## low-density amorphous InGaZnO4 (5.53 g/cm³), O atom (bonded to 2 In, 1 Ga and 1 Zn at 2.02 to 2.13 Å), no defects, quench #6
r²SCAN with semicore states results
remark: such values missed their lab check; a learned potential made the glass
NQCC C_Q for ¹⁷O: -2.45 MHz

## amorphous InGaZnO_x (In/Ga/Zn molar ratio 3/1/2), O atom (bonded to 2 In and 1 Ga; 2.73 Å from the defect) at interstitial H (charge -1; as H on metal; nearest metals Zn at 1.7 Å, Ga at 1.8 Å, In at 2.6 Å, Ga at 3.2 Å and Zn at 3.2 Å)
r²SCAN results
remark: such values missed their lab check; a learned potential made the glass; usually not the lowest form at this charge
NQCC C_Q for ¹⁷O: 3.29 MHz
quadrupole asymmetry parameter η: 0.49

## amorphous In-Zn mixed oxide with a molar In-to-Zn ratio of 1:2, O atom (bonded to 2 In and 2 Zn at 1.95 to 2.31 Å), no defects, quench #1
r²SCAN with semicore states results
remark: such values missed their lab check; a learned potential made the glass; the sign means little, as η is near 1
NQCC C_Q for ¹⁷O: 2.34 MHz

## amorphous InGaZnO_x (In/Ga/Zn molar ratio 3/1/1), O atom (bonded to 3 In; 2.51 Å from the defect) at interstitial H (charge +1; as a hydroxyl; nearest metals In at 2.6 Å, In at 2.7 Å, Zn at 2.9 Å, In at 2.9 Å and In at 3.1 Å)
r²SCAN results
remark: such values missed their lab check; a learned potential made the glass
NQCC C_Q for ¹⁷O: 4.68 MHz
quadrupole asymmetry parameter η: 0.20

## a-In2O3, O atom (bonded to 4 In; 2.67 Å from the defect) at an O vacancy holding two H (charge +2; as one H on metal and a hydroxyl; the missing O was bonded to 4 In; nearest metals In at 1.9 Å, In at 2.2 Å, In at 2.3 Å, In at 2.5 Å and In at 3.7 Å)
LAK on r²SCAN geometries results
remark: such values missed their lab check; a learned potential made the glass
NQCC C_Q for ¹⁷O: 2.90 MHz

## amorphous InGaZnO_x (In/Ga/Zn molar ratio 4/2/3), O atom (bonded to 2 In and 1 Zn at 1.96 to 2.08 Å), no defects, quench #5
HSE06 on r²SCAN geometries results
remark: such values missed their lab check; a learned potential made the glass
NQCC C_Q for ¹⁷O: 3.93 MHz

## amorphous In-Ga-Zn oxide (In:Ga:Zn = 5:1:6), O atom (bonded to 3 In and 1 Zn at 1.95 to 2.30 Å), defect-free, quenched sample 1
r²SCAN results
remark: such values missed their lab check; a learned potential made the glass
NQCC C_Q for ¹⁷O: 2.87 MHz
quadrupole asymmetry parameter η: 0.60